Calculated properties

An In atom (with a share of the trapped electrons; neighbours O at 2.06, 2.08, 2.19 and 2.52 Å; nearest metal In at 2.77 Å; 2.0 Å from the defect) at an O vacancy holding one H (charge -1; as H on metal; the missing O was bonded to 4 In; nearest metals In at 1.9 Å, In at 2.0 Å, In at 2.3 Å, In at 2.9 Å and Zn at 3.7 Å) in amorphous oxide of In and Zn in the atomic ratio 5:1 was studied in DFT (r2SCAN) (remark: not checked against measurements; a learned potential made the glass; it may ionize in a larger cell; metals trap two of the electrons, and in HSE06 such forms are almost never as stable as charge +1; without the cell's charged background, about 0.2 eV higher per unit of positive charge; with the core hole its sign may differ), where its initial-state In 1s binding-energy shift (relative to its element's mean in the defect-free film) equals 0.01 eV and its initial-state In 1s binding-energy shift (relative to the same atom without the defect) equals -0.08 eV.